Crystal & Symmetry & Theory & Remark & Result \\
\hline
W3NbMo2Pt2 & I212121 & PET-OMAD-S (machine-learned potential) & - & isotropic shear modulus μ (Hill approximation) 79.80 GPa; Young's modulus (Voigt–Reuss–Hill average) 217.4 GPa; ω$_{max}$(Γ) of the simulation cell 227.3 cm-1; mixing energy relative to W$_{3}$Mo$_{3}$Pt$_{2}$ and W$_{3}$Nb$_{3}$Pt$_{2}$ in the P$\bar{4}$m2 structure 0.148 meV/atom; Hill-averaged Poisson ratio 0.362; isotropic aggregate V$_{P}$ 4.744 km s⁻¹ \\
In$_{3}$GaSe$_{4}$ & P3m1 & PET-OMat-S+D3(BJ) (machine-learned potential) & - & isotropic shear modulus μ (Hill approximation) 15.12 GPa; Young's modulus (Voigt–Reuss–Hill average) 38.26 GPa; elastic constant C$_{11}$ 66.78 GPa; elastic constant C$_{12}$ 21.89 GPa; elastic constant C$_{13}$ 11.75 GPa; elastic constant C$_{33}$ 35.41 GPa \\
Mo$_{3}$WPt$_{4}$ & Fmm2 & PET-OMAD-S (machine-learned potential) & - & isotropic shear modulus μ (Hill approximation) 142.9 GPa; Young's modulus (Voigt–Reuss–Hill average) 368.9 GPa; ω$_{max}$(Γ) of the simulation cell 222.1 cm-1; mixing energy relative to MoPt and WPt in the Pmma structure -2.425 meV/atom; Hill-averaged Poisson ratio 0.290; isotropic aggregate V$_{P}$ 5.267 km s⁻¹ \\
FePt$_{4}$Pd & P4/mmm & r2SCAN & doubtful & isotropic shear modulus μ (Hill approximation) 74.30 GPa; Young's modulus (Voigt–Reuss–Hill average) 201.7 GPa; elastic constant C$_{11}$ 401.7 GPa; elastic constant C$_{12}$ 125.5 GPa; elastic constant C$_{13}$ 188.7 GPa; elastic constant C$_{33}$ 311.7 GPa \\
HfZr3Zn2In5 & Pm & PET-OMat-S (machine-learned potential) & - & isotropic shear modulus μ (Hill approximation) 48.61 GPa; Young's modulus (Voigt–Reuss–Hill average) 123.0 GPa; ω$_{max}$(Γ) of the simulation cell 209.0 cm-1; mixing energy relative to Zr$_{4}$Zn$_{2}$In$_{5}$ and Hf$_{4}$Zn$_{2}$In$_{5}$ in the P2/m structure -1.128 meV/atom; Hill-averaged Poisson ratio 0.265; isotropic aggregate V$_{P}$ 4.292 km s⁻¹ \\
Pd$_{8}$SbP$_{2}$ & C2/m & PET-OMAD-S (machine-learned potential) & - & isotropic shear modulus μ (Hill approximation) 34.28 GPa; Young's modulus (Voigt–Reuss–Hill average) 96.21 GPa; Hill-averaged Poisson ratio 0.403; isotropic aggregate V$_{P}$ 4.513 km s⁻¹; shear sound speed (polycrystalline) 1.816 km s⁻¹; Debye characteristic temperature from elastic data 248.1 K \\
In4Al2P2SbAs3 & Pm & PET-OMAD-S (machine-learned potential) & - & isotropic shear modulus μ (Hill approximation) 25.79 GPa; Young's modulus (Voigt–Reuss–Hill average) 67.29 GPa; ω$_{max}$(Γ) of the simulation cell 403.8 cm-1; mixing energy relative to In$_{2}$AlPAs$_{2}$ and In$_{2}$AlPSb$_{2}$ in the Pm structure 9.176 meV/atom; Hill-averaged Poisson ratio 0.305; empirically estimated Vickers hardness 3.895 GPa \\
Bi$_{2}$TeSe$_{2}$ & Cm & SevenNet-0+D3(BJ) (machine-learned potential) & - & isotropic shear modulus μ (Hill approximation) 12.07 GPa; Young's modulus (Voigt–Reuss–Hill average) 32.93 GPa; mixing energy relative to Bi$_{2}$Te$_{3}$ and Bi$_{2}$Se$_{3}$ in the R3m structure -8.597 meV/atom; Hill-averaged Poisson ratio 0.365 \\